Computed values

Crystal, Symmetry, Theory, Result
GaBN2, P-4m2, r²SCAN, modulus of rigidity (Hill average) 185.1 GPa; Young's modulus (Voigt–Reuss–Hill average) 452.0 GPa; ω_max(Γ) of the simulation cell 944.4 cm^-1; νH 0.221; polycrystalline longitudinal sound velocity 9.827 km/s; polycrystalline shear wave velocity 5.883 km/s
Al4Ta2Hf, I4/mmm, PBEsol, modulus of rigidity (Hill average) 93.72 GPa; Young's modulus (Voigt–Reuss–Hill average) 231.3 GPa; single-crystal elastic constant C11 244.0 GPa; single-crystal elastic constant C12 112.5 GPa; single-crystal elastic constant C13 78.92 GPa; single-crystal elastic constant C33 275.8 GPa
Cu2Mg2Ca3As4, P-3m1, PET-OMat-S+D3(BJ) (machine-learned potential), modulus of rigidity (Hill average) 43.67 GPa; Young's modulus (Voigt–Reuss–Hill average) 106.5 GPa; single-crystal elastic constant C11 143.1 GPa; single-crystal elastic constant C12 45.10 GPa; single-crystal elastic constant C13 34.22 GPa; single-crystal elastic constant C33 81.18 GPa
InMnVF6, P312, PBEsol, modulus of rigidity (Hill average) 11.11 GPa; Young's modulus (Voigt–Reuss–Hill average) 30.11 GPa; single-crystal elastic constant C11 69.31 GPa; single-crystal elastic constant C12 44.56 GPa; single-crystal elastic constant C13 23.31 GPa; single-crystal elastic constant C33 31.81 GPa
B3AlP3Sb, Cm, SevenNet-l3i5 (machine-learned potential), modulus of rigidity (Hill average) 65.74 GPa; Young's modulus (Voigt–Reuss–Hill average) 166.3 GPa; νH 0.265; Vickers hardness (empirical model) 9.927 GPa; polycrystalline longitudinal sound velocity 7.380 km/s; polycrystalline shear wave velocity 4.176 km/s
TaMoGe2Si2, Amm2, PET-MAD-S 1.6 (machine-learned potential), modulus of rigidity (Hill average) 135.3 GPa; Young's modulus (Voigt–Reuss–Hill average) 317.6 GPa; νH 0.174; polycrystalline longitudinal sound velocity 6.156 km/s; polycrystalline shear wave velocity 3.868 km/s; Debye temperature derived from elastic moduli 518.3 K
SiGe5, P63mc, PET-OMAD-S (machine-learned potential), modulus of rigidity (Hill average) 43.87 GPa; Young's modulus (Voigt–Reuss–Hill average) 109.0 GPa; single-crystal elastic constant C11 132.9 GPa; single-crystal elastic constant C12 44.62 GPa; single-crystal elastic constant C13 32.86 GPa; single-crystal elastic constant C33 147.2 GPa
Hg2Cd4Se2TeS3, C2, SevenNet-0+D3(BJ) (machine-learned potential), modulus of rigidity (Hill average) 9.99 GPa; Young's modulus (Voigt–Reuss–Hill average) 28.09 GPa; ω_max(Γ) of the simulation cell 254.7 cm^-1; formation energy referenced to the Imm2 phases of Cd2HgSeTe2 and Cd2HgSeS2 13.62 meV atom⁻¹; νH 0.406; polycrystalline longitudinal sound velocity 3.223 km/s
SnGe2O6, P-31m, LDA, modulus of rigidity (Hill average) 113.8 GPa; Young's modulus (Voigt–Reuss–Hill average) 290.2 GPa; single-crystal elastic constant C11 390.7 GPa; single-crystal elastic constant C12 160.8 GPa; single-crystal elastic constant C13 141.6 GPa
SnNbZr, I4/mmm, MACE-MPA-0 (machine-learned potential), modulus of rigidity (Hill average) 52.37 GPa; Young's modulus (Voigt–Reuss–Hill average) 139.4 GPa; single-crystal elastic constant C11 162.9 GPa; single-crystal elastic constant C12 128.9 GPa; single-crystal elastic constant C13 106.1 GPa; single-crystal elastic constant C33 236.2 GPa
NaGaSi, P63/mmc, PBEsol, modulus of rigidity (Hill average) 26.73 GPa; Young's modulus (Voigt–Reuss–Hill average) 65.01 GPa; single-crystal elastic constant C11 147.0 GPa; single-crystal elastic constant C12 39.80 GPa; single-crystal elastic constant C13 7.27 GPa
B1 ScSb, -, PET-OMAD-S (machine-learned potential), modulus of rigidity (Hill average) 36.36 GPa; Young's modulus (Voigt–Reuss–Hill average) 92.57 GPa; single-crystal elastic constant C11 166.9 GPa; single-crystal elastic constant C12 18.55 GPa; single-crystal elastic constant C44 21.57 GPa; νH 0.273
LuZrTi2P2, I4mm, PET-OMat-S (machine-learned potential), modulus of rigidity (Hill average) 80.23 GPa; Young's modulus (Voigt–Reuss–Hill average) 198.4 GPa; single-crystal elastic constant C11 199.1 GPa; single-crystal elastic constant C12 98.44 GPa; single-crystal elastic constant C13 74.86 GPa; single-crystal elastic constant C33 233.7 GPa
InBiTe2, R-3m, PET-OMAD-S (machine-learned potential), modulus of rigidity (Hill average) 17.44 GPa; Young's modulus (Voigt–Reuss–Hill average) 45.18 GPa; single-crystal elastic constant C11 62.75 GPa; single-crystal elastic constant C12 20.10 GPa; single-crystal elastic constant C13 31.32 GPa; single-crystal elastic constant C33 41.84 GPa
PbScIO6, P312, MACE-MPA-0 (machine-learned potential), modulus of rigidity (Hill average) 37.84 GPa; Young's modulus (Voigt–Reuss–Hill average) 98.54 GPa; single-crystal elastic constant C11 164.5 GPa; single-crystal elastic constant C12 87.67 GPa; single-crystal elastic constant C13 42.93 GPa; single-crystal elastic constant C33 106.5 GPa
PbZnBeTe3, Cc, SevenNet-l3i5 (machine-learned potential), modulus of rigidity (Hill average) 8.35 GPa; Young's modulus (Voigt–Reuss–Hill average) 23.10 GPa; νH 0.383; polycrystalline longitudinal sound velocity 2.746 km/s; polycrystalline shear wave velocity 1.196 km/s; Debye temperature derived from elastic moduli 127.4 K
KAgBiCl6, C2, PBEsol, modulus of rigidity (Hill average) 3.74 GPa; Young's modulus (Voigt–Reuss–Hill average) 10.15 GPa; νH 0.358; polycrystalline longitudinal sound velocity 2.228 km/s; polycrystalline shear wave velocity 1.049 km/s; Debye temperature derived from elastic moduli 112.0 K
Ca4CsP2As, P4/mmm, PET-MAD-S 1.6 (machine-learned potential), modulus of rigidity (Hill average) 10.30 GPa; Young's modulus (Voigt–Reuss–Hill average) 26.23 GPa; single-crystal elastic constant C11 61.30 GPa; single-crystal elastic constant C12 12.73 GPa; single-crystal elastic constant C13 3.23 GPa; single-crystal elastic constant C33 28.24 GPa
Hf2Ti3Rh, R-3m, SevenNet-l3i5 (machine-learned potential), modulus of rigidity (Hill average) 31.74 GPa; Young's modulus (Voigt–Reuss–Hill average) 87.96 GPa; single-crystal elastic constant C11 168.6 GPa; single-crystal elastic constant C12 97.49 GPa; single-crystal elastic constant C13 107.5 GPa; single-crystal elastic constant C33 197.2 GPa
BiLuSr2O6, C2/m, SevenNet-0 (machine-learned potential), modulus of rigidity (Hill average) 57.96 GPa; Young's modulus (Voigt–Reuss–Hill average) 149.1 GPa; νH 0.286; polycrystalline longitudinal sound velocity 5.163 km/s; polycrystalline shear wave velocity 2.827 km/s; Debye temperature derived from elastic moduli 380.5 K
W3Ta2Zr, P4/mmm, SevenNet-0 (machine-learned potential), modulus of rigidity (Hill average) 34.03 GPa; Young's modulus (Voigt–Reuss–Hill average) 97.12 GPa; single-crystal elastic constant C11 269.8 GPa; single-crystal elastic constant C12 200.5 GPa; single-crystal elastic constant C13 201.9 GPa; single-crystal elastic constant C33 248.6 GPa
Ga3AlS6, P1, PET-OMat-S+D3(BJ) (machine-learned potential), modulus of rigidity (Hill average) 28.02 GPa; Young's modulus (Voigt–Reuss–Hill average) 67.63 GPa; ω_max(Γ) of the simulation cell 492.5 cm^-1; formation energy referenced to the Cc phases of Ga2S3 and Al2S3 2.012 meV atom⁻¹; νH 0.207; polycrystalline longitudinal sound velocity 4.758 km/s
BaCsCO3F, P-6m2, SevenNet-l3i5 (machine-learned potential), modulus of rigidity (Hill average) 14.96 GPa; Young's modulus (Voigt–Reuss–Hill average) 39.27 GPa; single-crystal elastic constant C11 61.65 GPa; single-crystal elastic constant C12 32.14 GPa; single-crystal elastic constant C13 16.53 GPa; single-crystal elastic constant C33 62.23 GPa
AlIn2GaPSb3, Pm, MACE-MPA-0 (machine-learned potential), modulus of rigidity (Hill average) 20.46 GPa; Young's modulus (Voigt–Reuss–Hill average) 53.49 GPa; ω_max(Γ) of the simulation cell 358.4 cm^-1; formation energy referenced to the Amm2 phases of In3GaPSb3 and Al3GaPSb3 14.74 meV atom⁻¹; νH 0.307; Vickers hardness (empirical model) 3.089 GPa